Calculated properties

[SCAN+rVV10] C3 Si3 Sn2 (#38): formation energy = 0.8 eV/atom
[RPA@r2SCAN] La2 N2 Se2 Ti1 (#139): formation energy = -1.9 eV/atom